PET-OMAD-S (machine-learned potential) gives SnGePbSi5 [Cm] a shear modulus (Hill average) of 31.21 GPa, a Young's modulus (Hill average) of 80.72 GPa, a highest zone-centre vibration of the computed cell of 437.1 cm⁻¹, a Poisson's ratio (Hill average) of 0.293, a longitudinal speed of sound in a polycrystal of 4.786 km/s and a transverse speed of sound in a polycrystal of 2.588 km/s. SG4 predicts that RbAu3Se2 [P-3m1] has a shear modulus (Hill average) of 7.23 GPa, a Young's modulus (Hill average) of 18.36 GPa, an elastic constant C11 of 29.35 GPa, an elastic constant C12 of 12.70 GPa, an elastic constant C13 of 9.99 GPa and an elastic constant C33 of 11.75 GPa. SevenNet-0 (machine-learned potential) predicts that ordered Sr0.5Ca0.5Te2 [P4/nbm, tetragonal] has a shear modulus (Hill average) of 9.14 GPa, a Young's modulus (Hill average) of 25.16 GPa, an elastic constant C11 of 42.98 GPa, an elastic constant C12 of 38.05 GPa, an elastic constant C13 of 24.62 GPa and an elastic constant C33 of 45.27 GPa. GGA-PBEsol gives Ba2CdSb2 [Ibam] a shear modulus (Hill average) of 15.67 GPa, a Young's modulus (Hill average) of 40.91 GPa and a Poisson's ratio (Hill average) of 0.305. GGA-PBEsol predicts that ordered W1.5Mo0.5TaAl [Pm, monoclinic] has a shear modulus (Hill average) of 128.0 GPa, a Young's modulus (Hill average) of 325.2 GPa, a highest zone-centre vibration of the computed cell of 338.7 cm⁻¹, an energy of mixing from W3Mo3Al2 and W3Ta3Al2 in the Pmm2 structure of -26.75 meV/atom, a Poisson's ratio (Hill average) of 0.271 and a longitudinal speed of sound in a polycrystal of 5.385 km/s. HSE gives AlBa2O6Ru [Fm-3m, cubic] (remark: not the ground state) a shear modulus (Hill average) of 102.3 GPa, a Young's modulus (Hill average) of 257.3 GPa, an elastic constant C11 of 264.9 GPa, an elastic constant C12 of 132.6 GPa, an elastic constant C44 of 137.1 GPa and a largest spin moment on one atom of 1.768 μB. PET-OMAD-S (machine-learned potential) gives C2PSV4 [P-6m2, hexagonal] a shear modulus (Hill average) of 138.9 GPa, a Young's modulus (Hill average) of 342.0 GPa, an elastic constant C11 of 370.1 GPa, an elastic constant C12 of 106.0 GPa, an elastic constant C13 of 152.2 GPa and an elastic constant C33 of 351.2 GPa. PET-MAD-S 1.6 (machine-learned potential) predicts that Ag4CuLa5 [P4/mmm, tetragonal] has a shear modulus (Hill average) of 8.55 GPa, a Young's modulus (Hill average) of 24.34 GPa, an elastic constant C11 of 58.56 GPa, an elastic constant C12 of 52.70 GPa, an elastic constant C13 of 49.63 GPa and an elastic constant C33 of 58.98 GPa. PET-OMat-S (machine-learned potential) gives CoMoNi2Si4W [Cm, monoclinic] a shear modulus (Hill average) of 52.43 GPa, a Young's modulus (Hill average) of 143.0 GPa, a highest zone-centre vibration of the computed cell of 363.0 cm⁻¹, an energy of mixing from W2CoNi2Si4 and Mo2CoNi2Si4 in the Imm2 structure of 0.841 meV/atom, a Poisson's ratio (Hill average) of 0.364 and a longitudinal speed of sound in a polycrystal of 5.757 km/s. PET-OMAD-S (machine-learned potential) gives N2S2Sr5 [C2/m, monoclinic] a shear modulus (Hill average) of 25.81 GPa, a Young's modulus (Hill average) of 66.11 GPa, a Poisson's ratio (Hill average) of 0.281, a longitudinal speed of sound in a polycrystal of 4.600 km/s, a transverse speed of sound in a polycrystal of 2.540 km/s and an elastic Debye temperature of 290.3 K. GGA-PBEsol predicts that InAlPo2 [I4/mcm] has a shear modulus (Hill average) of 17.42 GPa, a Young's modulus (Hill average) of 43.66 GPa, an elastic constant C11 of 42.77 GPa, an elastic constant C12 of 18.22 GPa, an elastic constant C13 of 20.53 GPa and an elastic constant C33 of 66.94 GPa. PET-OMat-S+D3(BJ) (machine-learned potential) gives ordered HgSe0.2Te0.8 [I-4, tetragonal] a shear modulus (Hill average) of 13.33 GPa, a Young's modulus (Hill average) of 35.95 GPa, an elastic constant C11 of 53.53 GPa, an elastic constant C12 of 29.98 GPa, an elastic constant C13 of 34.88 GPa and an elastic constant C33 of 49.90 GPa.